{"formula": "4H-SiC", "sg": "P63mc", "case": "Sc on Si's site next to vanadium (V, which isn't a vacancy) on Si's site, 4H polytype, charge -1, spin 1/2, on the quasi-cubic site of Si and the quasi-cubic site of Si, about C1 symmetry, nucleus: Si with 4 C at 1.82 to 1.89 Å, 3.14 Å from the atom with the most spin", "xc": "PBEsol on HSE06 geometries", "remark": "the isotropic part lacks core polarization", "²⁹Si a_iso [MHz]": -44.6, "²⁹Si anisotropic HFCC A_aniso (A∥ = A_iso + 2A_aniso) [MHz]": -2.46}